Simulation summary

- amorphous Si2N2O with 1.7 NH2, 3.4 OH and 3.4 NH per nm², etch step (*O)SiF3 + HF(g) + HF(g) → *OH + HF(g) + SiF4(g) (HF breaking the last Si-O back bond, with a second HF as the proton's relay; once the site has reacted with 2 HF; the site also has a dative bond to *NH2), at the Si that starts bonded to F at 1.64, F at 1.64, F at 1.67, N at 1.75 and O at 1.77 Å, whose 1.77 Å bond breaks, 1.18 nm² cell: r2SCAN+rVV10 (remark: a proton is already shared or passed in the adsorbed state; one patch of a glass that a learned potential made; one site of one small amorphous model; other bonds change too; the reference surface relaxed to a lower form; the surface is metastable, as it has a lower form) zero-point correction to the co-adsorption energy of both molecules before reaction 0.18 eV
- H-terminated Ge(110) (one H per surface Ge atom), etch step (*Ge)(*GeH)Ge(OH)2 + H2O(g) + H2O(g) → (*Ge)Ge(OH)3 + *GeH2 + H2O(g) (H2O breaking the Ge-Ge chain bond, with a second H2O as the proton's relay; once the site has reacted with 1 H2O), cell area 1.36 nm²: r2SCAN+rVV10 zero-point correction to the co-adsorption energy of both molecules before reaction 0.20 eV, zero-point correction to the reaction energy (from the separated reactants to the separated products) 0.00 eV
- amorphous Si3N4 with 4.3 NH2 and 4.3 NH per nm², etch step (*N)SiF3 + HF(g) + HF(g) → *NH + HF(g) + SiF4(g) (HF breaking the last Si-N back bond, with a second HF as the proton's relay; once the site has reacted with 2 HF), starting geometry around one Si atom: Si-F bonds of 1.58, 1.58 and 1.58 Å, Si-N bond of 1.67 Å, in a cell of 1.16 nm²: r2SCAN+rVV10 (remark: a proton is already shared or passed in the adsorbed state; one patch of a glass that a learned potential made; one site of one small amorphous model; the surface is metastable, as it has a lower form) zero-point correction to the co-adsorption energy of both molecules before reaction 0.16 eV